At the r2SCAN+rVV10 level, the band of the bend of OH bonded to Ga and In (the highest in wavenumber of 4 such; one mode per cell) at the reacting site after the step O-H* + O-WF5* → (O)2WF4* + HF (earlier: WF6 binds at O-H and loses F as HF) on OH-terminated amorphous InGaZnO₄ (6.9 OH nm⁻²) (simulation cell of 1.2 nm²) (remark: not checked against measurements; one small patch, and a learned potential made the glass; the product may have lower forms) shows an I_IR per cell (E ⊥ surface) of 5.7 km/mol.